Relaxed structures from a DFT study of tricarbonyl(1,3-cyclohexadiene)ruthenium adsorbed on TiN(111), with a full layer of O in the places of the next N

They can include metastable forms and reference structures, such as a clean host or a free molecule. Learned potentials proposed many of the starting structures, and made any amorphous part.

A slab (C9H8N36O27RuTi48), relaxed in r2SCAN+rVV10 with the first 48 atoms held:
129
Lattice="10.3475 0 0 -5.1737 8.9612 0 0 0 30" pbc="T T F"
O 1.725 0 5
O 6.898 0 5
O -0.862 1.494 5
O 4.311 1.494 5
O 1.725 2.987 5
O 6.898 2.987 5
O -0.862 4.481 5
O 4.311 4.481 5
O -3.449 5.974 5
O 1.725 5.974 5
O -0.862 7.468 5
O 4.311 7.468 5
Ti 3.449 0 5.95
Ti 8.623 0 5.95
Ti 0.862 1.494 5.95
Ti 6.036 1.494 5.95
Ti -1.725 2.987 5.95
Ti 3.449 2.987 5.95
Ti 0.862 4.481 5.95
Ti 6.036 4.481 5.95
Ti -1.725 5.974 5.95
Ti 3.449 5.974 5.95
Ti -4.311 7.468 5.95
Ti 0.862 7.468 5.95
N 0 0 7.17
N 5.174 0 7.17
N 2.587 1.494 7.17
N 7.761 1.494 7.17
N 0 2.987 7.17
N 5.174 2.987 7.17
N -2.587 4.481 7.17
N 2.587 4.481 7.17
N 0 5.974 7.17
N 5.174 5.974 7.17
N -2.587 7.468 7.17
N 2.587 7.468 7.17
Ti 1.725 0 8.389
Ti 6.898 0 8.389
Ti -0.862 1.494 8.389
Ti 4.311 1.494 8.389
Ti 1.725 2.987 8.389
Ti 6.898 2.987 8.389
Ti -0.862 4.481 8.389
Ti 4.311 4.481 8.389
Ti -3.449 5.974 8.389
Ti 1.725 5.974 8.389
Ti -0.862 7.468 8.389
Ti 4.311 7.468 8.389
N 3.45 0.002 9.609
N 8.624 0.002 9.608
N 0.863 1.495 9.61
N 6.036 1.496 9.609
N -1.724 2.989 9.611
N 3.449 2.989 9.611
N 0.863 4.481 9.608
N 6.037 4.482 9.609
N -1.724 5.976 9.609
N 3.45 5.975 9.608
N -4.31 7.469 9.61
N 0.863 7.469 9.609
Ti 0 0.003 10.82
Ti 5.174 0.003 10.817
Ti 2.587 1.494 10.821
Ti 7.761 1.494 10.817
Ti 0.003 2.99 10.82
Ti 5.177 2.992 10.821
Ti -2.588 4.485 10.82
Ti 2.585 4.485 10.821
Ti 0.002 5.975 10.82
Ti 5.175 5.975 10.818
Ti -2.583 7.471 10.82
Ti 2.59 7.471 10.818
N 1.726 0.004 12.06
N 6.9 0.005 12.055
N -0.859 1.495 12.06
N 4.313 1.495 12.059
N 1.724 2.988 12.062
N 6.898 2.991 12.059
N -0.86 4.484 12.058
N 4.315 4.482 12.059
N -3.449 5.975 12.06
N 1.725 5.973 12.056
N -0.864 7.471 12.057
N 4.313 7.471 12.056
Ti 3.461 0.009 13.308
Ti 8.629 0.011 13.305
Ti 0.871 1.505 13.315
Ti 6.042 1.505 13.302
Ti -1.72 2.999 13.293
Ti 3.454 3.001 13.302
Ti 0.869 4.493 13.31
Ti 6.041 4.495 13.318
Ti -1.716 5.986 13.304
Ti 3.453 5.986 13.288
Ti -4.302 7.479 13.291
Ti 0.869 7.476 13.277
O 5.179 0.001 14.233
O 2.593 1.492 14.223
O 7.76 1.491 14.226
O -0.004 2.989 14.229
O 5.174 2.988 14.226
O -2.586 4.485 14.225
O 2.587 4.483 14.229
O 0.001 5.976 14.231
O 5.171 5.978 14.233
O -2.585 7.47 14.23
O 2.589 7.471 14.225
O 5.17 8.959 14.231
H 3.949 7.373 16.381
H 1.55 8.23 16.415
O 0.972 1.568 16.823
O 7.008 3.076 16.855
C -0.057 1.277 17.236
C 7.638 2.209 17.261
C 3.452 7.628 17.308
C 2.118 8.102 17.328
Ru 8.624 0.75 18.016
H 5.866 0.093 18.617
H 5.191 7.455 18.551
C 4.125 7.659 18.572
C 1.647 8.537 18.608
C 8.903 1.484 19.749
H 3.419 6.099 19.848
C 3.399 7.195 19.816
C 1.95 7.707 19.836
H 1.247 6.867 19.877
H 3.942 7.537 20.698
H 1.765 8.305 20.73
O 9.046 1.854 20.824

A slab (C9H8N36O27RuTi48), relaxed in r2SCAN+rVV10 with the first 48 atoms held:
129
Lattice="10.3475 0 0 -5.1737 8.9612 0 0 0 30" pbc="T T F"
O 1.725 0 5
O 6.898 0 5
O -0.862 1.494 5
O 4.311 1.494 5
O 1.725 2.987 5
O 6.898 2.987 5
O -0.862 4.481 5
O 4.311 4.481 5
O -3.449 5.974 5
O 1.725 5.974 5
O -0.862 7.468 5
O 4.311 7.468 5
Ti 3.449 0 5.95
Ti 8.623 0 5.95
Ti 0.862 1.494 5.95
Ti 6.036 1.494 5.95
Ti -1.725 2.987 5.95
Ti 3.449 2.987 5.95
Ti 0.862 4.481 5.95
Ti 6.036 4.481 5.95
Ti -1.725 5.974 5.95
Ti 3.449 5.974 5.95
Ti -4.311 7.468 5.95
Ti 0.862 7.468 5.95
N 0 0 7.17
N 5.174 0 7.17
N 2.587 1.494 7.17
N 7.761 1.494 7.17
N 0 2.987 7.17
N 5.174 2.987 7.17
N -2.587 4.481 7.17
N 2.587 4.481 7.17
N 0 5.974 7.17
N 5.174 5.974 7.17
N -2.587 7.468 7.17
N 2.587 7.468 7.17
Ti 1.725 0 8.389
Ti 6.898 0 8.389
Ti -0.862 1.494 8.389
Ti 4.311 1.494 8.389
Ti 1.725 2.987 8.389
Ti 6.898 2.987 8.389
Ti -0.862 4.481 8.389
Ti 4.311 4.481 8.389
Ti -3.449 5.974 8.389
Ti 1.725 5.974 8.389
Ti -0.862 7.468 8.389
Ti 4.311 7.468 8.389
N 3.45 0.001 9.61
N 8.624 0.002 9.61
N 0.863 1.495 9.609
N 6.037 1.495 9.609
N -1.724 2.988 9.61
N 3.45 2.989 9.61
N 0.863 4.482 9.609
N 6.037 4.482 9.61
N -1.724 5.975 9.609
N 3.45 5.976 9.609
N -4.311 7.469 9.61
N 0.863 7.469 9.61
Ti 0.001 0.004 10.82
Ti 5.175 0.004 10.82
Ti 2.586 1.496 10.82
Ti 7.76 1.495 10.821
Ti 0.003 2.989 10.821
Ti 5.177 2.988 10.819
Ti -2.585 4.484 10.821
Ti 2.588 4.485 10.821
Ti 0 5.976 10.819
Ti 5.174 5.976 10.82
Ti -2.584 7.469 10.821
Ti 2.589 7.469 10.82
N 1.725 0.002 12.059
N 6.9 0.004 12.058
N -0.86 1.495 12.06
N 4.314 1.494 12.059
N 1.725 2.988 12.058
N 6.899 2.988 12.06
N -0.862 4.483 12.059
N 4.314 4.484 12.057
N -3.448 5.976 12.059
N 1.727 5.976 12.057
N -0.863 7.47 12.057
N 4.313 7.47 12.059
Ti 3.457 0.011 13.303
Ti 8.63 0.012 13.302
Ti 0.869 1.507 13.308
Ti 6.042 1.505 13.31
Ti -1.718 2.998 13.298
Ti 3.456 2.999 13.29
Ti 0.87 4.492 13.295
Ti 6.044 4.491 13.299
Ti -1.717 5.985 13.304
Ti 3.454 5.987 13.306
Ti -4.305 7.479 13.301
Ti 0.868 7.478 13.286
O 0.001 0.001 14.232
O 5.175 0 14.232
O 2.587 1.492 14.23
O 7.761 1.494 14.232
O 0 2.988 14.233
O 5.174 2.988 14.232
O -2.585 4.483 14.233
O 2.593 4.481 14.225
O -0.002 5.977 14.23
O 5.173 5.975 14.232
O -2.586 7.468 14.231
O 2.587 7.469 14.231
H 3.224 2.657 16.435
H 4.422 4.624 16.366
H 1.286 6.687 16.589
H -0.038 4.517 16.657
C 0.992 4.558 16.99
C 1.731 5.769 16.951
C 3.918 4.516 17.334
C 3.118 3.206 17.379
C 1.649 3.461 17.627
C 3.025 5.717 17.552
H 3.537 6.667 17.675
H 1.044 2.579 17.812
H 4.707 4.514 18.088
H 3.504 2.544 18.157
Ru 1.431 5.189 19.045
C -0.199 4.576 19.837
C 1.248 6.958 19.752
O 1.17 8.027 20.154
O -1.17 4.178 20.294
C 2.644 4.499 20.346
O 3.417 4.056 21.064
